DFT results

r2SCAN+rVV10 run on pristine Al(111) surface, reaction WF5* → WF4* + F* (further dissociation; following WF6 → WF5* + F*; the grafted W is bonded to four Al of the surface), cell cross-section 1.10 nm² parallel to the surface (remark: the initial surface has a lower form; the starting surface has a lower form) finished: ZPE(final state) − ZPE(initial state) = -0.02 eV
r2SCAN+rVV10 run on Ge(110):H with one H per top Ge, etch step (*Ge)(*GeH)GeCl2 + Cl(g) → Ge-Cl-Ge, with the radical bridging the two atoms whose bond has parted (Cl• breaking the Ge-Ge chain bond; once the site has reacted with 1 HCl), simulation cell with a 1.36 nm² cross-section parallel to the surface (remark: other bonds change too; without the halogen atom's spin-orbit coupling) finished: ZPVE correction to ΔE_rxn (product relative to separated reactants) = 0.01 eV